Q: What does rev-vdW-DF2 give for the Si-terminated MoSi2(10-11) slab (hexagonal bulk structure) with SiH3CH3 adsorbed?
A: The length of the C–H bond in the adsorbed state is 1.10 angstrom, the length of the C–Si bond in the adsorbed state is 1.88 angstrom and the maximum Si-H bond length within the adsorbate is 1.51 angstrom.

Task: estimate the rev-vdW-DF2 result for SiH3CH3 adsorbed on Si-terminated NbSi2(10-12) precovered with 9.1 Cl per nm² (1.53 nm² cell) (remark: the surface itself rearranges; an adsorbed state may be short-lived; the layer has a lower arrangement that the search missed; the search may have missed a lower arrangement of the layer; may include a further rebuilding of the surface).
Answer: length of the C–H bond in the adsorbed state 1.10 angstrom, length of the C–Si bond in the adsorbed state 1.88 angstrom and maximum Si-H bond length within the adsorbate 1.50 angstrom